DFT results

Within MACE-MPA-0 (machine-learned potential), BaCaPdCd (R3m) is found to have a formation energy per atom of -0.4 eV atom⁻¹.
Within HSE06 hybrid DFT, SiC2N4 (Pn-3m) is found to have a formation energy per atom of -0.2 eV atom⁻¹.
Within optB88-vdW, Pd₂Au₈InSn (P1̄) (remark: doubtful: it includes the strain energy of another functional's geometry) is found to have a formation energy per atom of -0.1 eV atom⁻¹.
Within rVV10, Pt2Se3Te (P3m1) is found to have a formation energy per atom of -0.3 eV atom⁻¹.